Simulation summary

We ran r²SCAN on tetragonal La2PdAgAs2O2 (No. 115) and found that its K_0 is 84 GPa.